First-principles data

HgO2 (Pbca) by r²SCAN+rVV10 => bulk modulus 65 GPa
Sc5Co2PtIn2 (P4/mbm) by r2SCAN => bulk modulus 92 GPa
SnInPt4La2 (P-3m1) by r2SCAN => bulk modulus 108 GPa
BiScF6 (R-3) by r2SCAN => bulk modulus 6 GPa